Calculated properties

We ran PBEsol+SOC on TiAg₂Al (Fm3̄m, #225) (lattice fixed to that of TiCu₂Al) and found that its density of states within about 0.2 eV of the Fermi level is 0.521 states/eV per atom and its mean Fermi velocity is 4.459 10⁵ m/s.